orthorhombic LaMg2NbN4 in Pmn21, no. 31 by r²SCAN → electron effective mass 0.72 electron masses
tetragonal Ca2Pd4Sn3Sb in P-4m2, no. 115 by r²SCAN → quadrupole coupling size (Sb) 204 MHz, highest NQR line (Sb) 61.1 MHz
tetragonal Cs3NiH5 in P4/mbm, no. 127 by r²SCAN → nearest neighbours (Ni–H) 1.53 Å, nearest neighbours (Cs–H) 2.95 Å
tetragonal ordered CaMg0.5Zn0.5Bi2 in I-4m2, no. 119 by r2SCAN+rVV10 → mean interband ε2 from 800 to 2500 nm 6.6